Compound, Space group, System, Theory, Remark, Result
AgCd₂AlTe₄, I4̄2m, Te vacancy (VTe), r2SCAN+rVV10 with HSE06 band edges, -, transition level (2+/0) above Ev 0.53 eV; transition level (2+/0) below Ec 1.29 eV; transition level (0/2-) above Ev 1.38 eV; transition level (0/2-) below Ec 0.44 eV
bixbyite In₂O₃, Ia3̄, complex formed by a Hf dopant on an In site and an In vacancy (HfIn–VIn), PBE0, Hf_In–v_In(+2) can rearrange into a lower defect; the host may rearrange around Hf_In–v_In(+2); the host may rearrange around Hf_In–v_In(+1), double donor level (2+/+) above Ev 0.88 eV
Al₂Se₃, Cc, "Be dopant on an Al site (BeAl), Wyckoff position 4a (0.16, 0.4, 0.49)", r2SCAN with HSE06 band edges, further charges may be stable, "PL FWHM (300 K, electron capture, initial charge 0) 0.37 eV"
Ca3Ga2P4, C2/c, Cr on Ga's site, r2SCAN with HSE06 band edges, -, donor level (+/0) above Ev 0.27 eV; donor level (+/0) below Ec 1.41 eV; acceptor level (0/-) above Ev 0.65 eV; acceptor level (0/-) below Ec 1.03 eV; double acceptor level (-/2-) above Ev 1.21 eV; double acceptor level (-/2-) below Ec 0.48 eV
PtS₂, R3̄m, "N dopant on a S site (NS), in the growth environment that most promotes this defect", r2SCAN+rVV10 with HSE06 band edges, -, defect formation energy E^f for a mid-gap Fermi level 3.72 eV
RhPoBr, C2/m, -, r2SCAN+rVV10, -, layer thickness between outermost atomic planes 2.96 Å; bulk interlayer spacing 5.92 Å; closest atomic contact between neighboring layers 3.77 Å
Sb₁₆Se₂₁S₃, P1̄, "S vacancy (VS), Wyckoff 2i, at 0.12 0.81 0.3 in direct coordinates", DD-RSH-CAM, further charges may be stable, transition level (2+/0) above Ev 0.83 eV; transition level (2+/0) below Ec 0.60 eV
Ga₂GeTe, I4̄2d, Ga vacancy (VGa), r2SCAN+rVV10 with HSE06 band edges, further charges may be stable, transition level (+/-) above Ev 0.02 eV; transition level (+/-) below Ec 1.11 eV; double acceptor level (-/2-) above Ev 0.61 eV; double acceptor level (-/2-) below Ec 0.52 eV; triple acceptor level (2-/3-) above Ev 0.89 eV; triple acceptor level (2-/3-) below Ec 0.24 eV